First-principles data

| crystal | symmetry | theory | result |
|---|---|---|---|
| Pb2CdSn3S6 | C2/m | HSE06 hybrid DFT | ΔH_f -0.47 eV per atom |
| SnAg2Sb | R-3m | GGA-PBEsol | calculated band-gap energy 0.00 eV |